Compound  Space group  System  Method  Remark  Result  measured
(001)-oriented PZT 50/50 surface  I4mm  -  r²SCAN  -  surface energy σ 0.75 J/m²  -
BaGeSb2  I-42d  -  r²SCAN  -  magnetic moment per atom 0.00 μB/atom  -
PdSc2O4  Immm  -  r²SCAN  -  enthalpy of formation -2.71 eV per atom  -
BaAu3GaS4  P-1  -  r²SCAN  -  magnetic moment per atom 0.00 μB/atom  -
Co2Sc2Se5  Cm  -  r2SCAN+rVV10  -  average volume per atom 22.5 Å³ per atom  -
SrZnSn5  R3m  -  r²SCAN  -  density ρ 5.59 g/cm³; decomposition energy (negative if stable) 123 meV per atom; cohesive energy Ec 2.95 eV per atom; density of states at the Fermi level 0.42 per eV per atom  -
V12Fe5B2  Cmmm  element: B, hole: whole  r2SCAN, with a whole hole  may be 1 to 2 eV off in a magnet with no gap  B K-edge E0 (first inflection, FCH) 187.6 eV; position of the first B K-edge XANES peak (full core hole) 193.4 eV; position of the most intense feature in the boron K-edge spectrum calculated with a full 1s hole 193.4 eV  -
FeCoIr2  I-4m2  -  r²SCAN  -  density ρ 16.06 g/cm³; decomposition energy (negative if stable) 101 meV per atom; cohesive energy Ec 5.93 eV per atom; density of states at the Fermi level 0.88 per eV per atom  -
ordered Sn0.125Ge0.875P2  Pm  -  r²SCAN  -  bulk modulus K 19 GPa  -
Mg3In2Te6  C2  -  r2SCAN+rVV10  -  density ρ 4.66 g/cm³; decomposition energy (negative if stable) 17 meV per atom; cohesive energy Ec 3.09 eV per atom  -
TiNb4Te8  P63/mmc  -  GGA-PBEsol  the magnetic order is undecided  largest atom-resolved magnetic moment 0.23 μ_B; magnetisation μ0M 0.01 T; abs((N_↑ − N_↓)/(N_↑ + N_↓)) at EF 68 %; energy gain of the FM state over the most stable alternative spin configuration 1 meV per magnetic atom  -
Rb8Cu3Pd9S16  P2/m  -  r2SCAN+rVV10  -  modulus of rigidity 12 GPa; tensile modulus 33 GPa  -
soda niter (sodium nitrate)  -  -  r²SCAN  -  modulus of rigidity 16 GPa; tensile modulus 41 GPa  shear modulus = 12 GPa (nitratine, single crystal, 298 K, isotropic average)
Ni4Pd3Cu  P4/mmm  reaction: uptake_O2  the RPA on a reaction (on r2SCAN's orbitals, with some energies from r2SCAN)  from its rivals  energy released by reactive uptake of O2 in the random-phase approximation 4.42 eV per molecule  -
CsMn2SbBr2  P-1  -  r2SCAN+rVV10  -  magnetic moment per atom 0.00 μB/atom  -
CuCrTiO4  P4122  -  r2SCAN+U  -  largest atom-resolved magnetic moment 2.42 μ_B; magnetisation μ0M 0.00 T; energy gain of the FM state over the most stable alternative spin configuration -12 meV per magnetic atom  -